Calculated properties

MoOCl4 adsorbed on Mo(321) precovered with 10.8 NH per nm², 1.11 nm² cell
functional: rev-vdW-DF2
remark: the layer rearranges into a higher form than its reference, and a lower one may exist; a pose with a barely broken bond is lower; an adsorbed state may be short-lived
net Bader charge on the adsorbate: -2.00 e
work function change on adsorption: 2.19 eV
highest harmonic wavenumber of the adsorbate: 515 cm-1

atomic H on Cl-precovered Ir(111) (7.8 Cl/nm²), A = 1.03 nm²
functional: rev-vdW-DF2
remark: the search may have missed a lower arrangement of the layer
net Bader charge on the adsorbate: -0.02 e
work function change on adsorption: 0.08 eV
highest harmonic wavenumber of the adsorbate: 2160 cm-1

Cu(hfac)(cod) adsorbed on Al-terminated θ-CuAl2(001) precovered with 3.8 C2H5 per nm², 1.83 nm² cell, cod: 1,5-cyclooctadiene, hfac: hexafluoroacetylacetonate
functional: rev-vdW-DF2
remark: the layer rearranges into a higher form than its reference, and a lower one may exist; an adsorbed state may be short-lived; it may split as it lands
net Bader charge on the adsorbate: -2.37 e
work function change on adsorption: -0.10 eV
highest harmonic wavenumber of the adsorbate: 3107 cm-1

adsorbed N₂O on Rh(111) with preadsorbed PF₃ at 3.0 per nm², A = 1.01 nm²
functional: rev-vdW-DF2
net Bader charge on the adsorbate: -0.10 e
work function change on adsorption: -0.12 eV
highest harmonic wavenumber of the adsorbate: 2307 cm-1